crystal & space group & theory & bulk modulus [GPa] \\
\hline
Na3AuO & Pm-3m, no. 221 & BEEF-vdW & 32 \\